DFT results

When the gas-phase ion-pair formation e⁻ + As(tBu)Cl2 → AsCl2⁻ + tBu⁺ + e⁻ is calculated with PBE0-D3(BJ)//ωB97X-D3(BJ) (remark: not checked against measurements; a ground state's spin is unsure), the reaction threshold energy from thermochemistry at 0 K is 7.43 eV.

When the gas-phase dissociative electron attachment e⁻ + CH2(SiMe3)2 → CH2SiMe3 + SiMe3⁻ (parent molecule: bis(trimethylsilyl)methane) is calculated with r²SCAN-D4//ωB97X-D3(BJ) (remark: not checked against measurements), the reaction threshold energy from thermochemistry at 0 K is 2.92 eV.

When the gas-phase dissociative ionization e⁻ + AsH2Me → AsH2⁺ + CH3 + 2 e⁻ is calculated with r²SCAN-D4//ωB97X-D3(BJ) (remark: not checked against measurements), the reaction threshold energy from thermochemistry at 0 K is 12.11 eV.

When the gas-phase dissociative ionization e⁻ + B(OiPr)3 → B(OiPr)2⁺ + OiPr + 2 e⁻ is calculated with ωB97M-V//ωB97X-D3(BJ) (remark: not checked against measurements), the reaction threshold energy from thermochemistry at 0 K is 11.27 eV.

We ran PBE0-D3(BJ)//ωB97X-D3(BJ) on the gas-phase dissociative ionization e⁻ + SiH3(OSiMe3) → SiH2(OSiMe3)⁺ + H + 2 e⁻ (remark: not checked against measurements) and found that its reaction threshold energy from thermochemistry at 0 K is 10.48 eV.

When the electron-induced loss of a singly charged oxygen cation from gas-phase RuO₂I₂ leaving neutral RuOI₂ and 2 free electrons is calculated with PBE0-D3(BJ)//ωB97X-D3(BJ) (remark: not checked against measurements; a ground state's spin is unsure), the reaction threshold energy from thermochemistry at 0 K is 17.80 eV.

When the gas-phase ion-pair dissociation e⁻ + WF₂ → WF⁺ + F⁻ + e⁻ is calculated with ωB97M-V//ωB97X-D3(BJ) (remark: not checked against measurements; a ground state's spin is unsure), the reaction threshold energy from thermochemistry at 0 K is 11.24 eV.

We ran r²SCAN-D4//ωB97X-D3(BJ) on the gas-phase dissociative electron attachment e⁻ + Ni(dmamp) → Ni + dmamp⁻ (dmamp: 1-dimethylamino-2-methyl-2-propoxo) (remark: not checked against measurements; the double hybrid and the other functionals disagree; an electronic state is unsure) and found that its reaction threshold energy from thermochemistry at 0 K is 1.85 eV.

When electron-impact dissociative attachment of GeOCl gas forming GeO and Cl⁻ is calculated with B2GP-PLYP-D3(BJ)//ωB97X-D3(BJ) (remark: not checked against measurements), the reaction threshold energy from thermochemistry at 0 K is -2.40 eV.

When the gas-phase dissociative ionization e⁻ + PtCl → Pt⁺ + Cl + 2 e⁻ is calculated with r²SCAN-D4//ωB97X-D3(BJ) (remark: not checked against measurements), the reaction threshold energy from thermochemistry at 0 K is 12.58 eV.

When the gas-phase dissociative electron attachment e⁻ + Ta(NtBu)(NEtMe)3 → Ta(NEtMe)3 + NtBu⁻ is calculated with PBE0-D3(BJ)//ωB97X-D3(BJ) (remark: not checked against measurements), the reaction threshold energy from thermochemistry at 0 K is 5.99 eV.

We ran B2GP-PLYP-D3(BJ)//ωB97X-D3(BJ) on the gas-phase dissociative ionization e⁻ + SnF2 → SnF⁺ + F + 2 e⁻ (remark: not checked against measurements) and found that its reaction threshold energy from thermochemistry at 0 K is 12.42 eV.

When the electron-induced loss of a singly charged fluorine cation from gas-phase AlHFCl leaving neutral AlHCl and 2 free electrons is calculated with CCSD(T)//ωB97X-D3(BJ) (remark: not checked against measurements), the reaction threshold energy from thermochemistry at 0 K is 24.11 eV.

We ran ωB97M-V//ωB97X-D3(BJ) on the gas-phase dissociative ionization e⁻ + Hguan → guan + H⁺ + 2 e⁻ (parent molecule: N,N'-diisopropyl-N'',N''-dimethylguanidine, guan: the neutral radical of the N,N'-diisopropyl-2-dimethylamidoguanidinato ligand) and found that its reaction threshold energy from thermochemistry at 0 K is 17.58 eV.

When electron-impact dissociative attachment of CH₂FCHF₂ gas forming CHF₂CHF and H⁻ (parent molecule: 1,1,2-trifluoroethane) is calculated with PBE0-D3(BJ)//ωB97X-D3(BJ) (remark: not checked against measurements), the reaction threshold energy from thermochemistry at 0 K is 3.52 eV.

We ran PBE0-D3(BJ)//ωB97X-D3(BJ) on the gas-phase dissociative electron attachment e⁻ + phenol → C6H5O (SMILES Oc1[c]cccc1) + H⁻ (remark: not checked against measurements) and found that its reaction threshold energy from thermochemistry at 0 K is 4.07 eV.